compound  case  functional  remark  E<sub>B</sub>(O 1s) (adsorbate-free surface E<sub>vac</sub> = 0, calibrated to one experimental line) [eV]
hydroxylated hexagonal La2O3(0001), with 10.0 OH per nm²  surface O atom (bonded to 3 La, and to Zr of the adsorbate; 0.9 Å below the adsorbate-free surface's top heavy atom) beside the adsorbed product of the step O-H* + ZrCl4 → O-ZrCl3* + HCl, coverage 0.83 per nm²  PBEsol ΔSCF on r²SCAN+rVV10 geometries  its lab check passed, but had no case like this; one of several forms of this termination; the surface is metastable, as it has a lower form; the product may have lower forms; a little less sure, as it converged slowly  533.33